Computed values

* Hf2Ti2Se5Te3 (Pm): rVV10 energy of formation -0.98 eV per atom
* Rb2Cu2ZrS4 (C2/m): DFT-PBEsol energy of formation -1.14 eV per atom